First-principles data

crystal & space group & system & theory & remark & result \\
\hline
Mg2Mn2Ta2O9 & P-3c1 & at 600 K & r²SCAN+U & - & cubic forces at classical thermal displacements percent of harmonic 23; four phonon percent of heat carrying phonons scattering 10; tunnelling percent of conductivity 23 \\
NaBPh4 & I-42m & - & r²SCAN and r²SCAN+rVV10 & signs depend on the cell's orientation & Pockels coefficient (r63) 0.17 pm/V; Pockels coefficient (r41) 0.03 pm/V \\